r2SCAN gives tetragonal CuNi3Y2As4 (P-4m2) a resistivity–mean free path product along the worst axis of 28.2 ×10⁻¹⁶ Ω m².
r2SCAN predicts that monoclinic HfCu2Ca2S5 (C2/m) has an effective mass of electrons of 0.49 m_0.
r2SCAN predicts that LaBi3V4O16 (C222) has an average volume per atom of 14.5 A^3/atom.
r2SCAN gives La3AuGa3Ge2 (P-62m) a resistivity–mean free path product along the worst axis of 27.5 ×10⁻¹⁶ Ω m².
r2SCAN gives cubic Mn4AgS8 (F-43m) an Ag-site Vzz of 0.00 ×10²¹ V/m², a Mn-site Vzz of -0.92 ×10²¹ V/m², a Mn quadrupolar asymmetry parameter ηQ of 0.00, an absolute value of the nuclear quadrupole coupling constant of manganese of 7.36 MHz and a highest nuclear quadrupole resonance frequency of manganese of 2.21 MHz.
r2SCAN+SOC gives tetragonal MnTaY2Si2 (P-4m2) a magnetocrystalline anisotropy K of 1.03 MJ/m³, an anisotropy energy E_ani of 0.77 meV per magnetic atom, a magnetocrystalline anisotropy field μ₀H_A of 8.1 T, a κ (magnetic hardness) of 3.57, a BH_max limit of 20 kJ/m³ and a spin magnetization μ₀M of 0.32 T.
r2SCAN predicts that cubic GaLa (Pm-3m) has an interband imaginary permittivity ε″ at 3 eV of 11 and an interband imaginary permittivity ε″ at 5 eV of 6.5.
r2SCAN predicts that rhombohedral TiPbS2 (R-3m) has an average volume per atom of 22.4 A^3/atom.
r2SCAN+rVV10 predicts that NaSc2I6 (P-31c) has a Na-site Vzz of -0.016 ×10²¹ V/m², a Na quadrupolar asymmetry parameter ηQ of 0.00, an absolute value of the nuclear quadrupole coupling constant of sodium of 0.041 MHz, a highest nuclear quadrupole resonance frequency of sodium of 0.020 MHz, an I-site Vzz of -17.9 ×10²¹ V/m² and an I quadrupolar asymmetry parameter ηQ of 0.53.
r2SCAN gives orthorhombic In4RuLa (Cmcm) a La-site Vzz of 9.21 ×10²¹ V/m², a La quadrupolar asymmetry parameter ηQ of 0.28, an absolute value of the nuclear quadrupole coupling constant of lanthanum of 45.9 MHz, a highest nuclear quadrupole resonance frequency of lanthanum of 9.75 MHz, a Ru-site Vzz of -3.39 ×10²¹ V/m² and a Ru quadrupolar asymmetry parameter ηQ of 0.82.
r2SCAN gives BaY2Ag3 (P4/mmm) a resistivity–mean free path product along the worst axis of 31.0 ×10⁻¹⁶ Ω m².
r2SCAN predicts that Ru2VGe (Fm-3m) has a reflectance (λ = 450 nm) of 58 %, a reflectance (λ = 550 nm) of 58 %, a reflectance (λ = 633 nm) of 55 % and a reflectance (λ = 650 nm) of 54 %.